First-principles data

We ran HSE06 on r2SCAN geometries on an H atom (neighbours Zn at 1.69 Å (which has 3 O), Ga at 1.71 Å (4 O); nearest O at 2.50 and 2.65 Å) at an O vacancy holding two H (charge +2; as one H on metal and a hydroxyl; the missing O was bonded to 1 In, 1 Ga and 2 Zn; nearest metals Ga at 1.8 Å, Zn at 2.1 Å, In at 2.3 Å, Zn at 2.5 Å and Zn at 3.3 Å) in InGaZnO₄ (amorphous, quench rate = 270 K/ps) (remark: such values missed their lab check, which had only other elements; a learned potential made the glass) and found that its ²H QCC (C_Q) is 0.085 MHz and its EFG asymmetry parameter η is 0.10.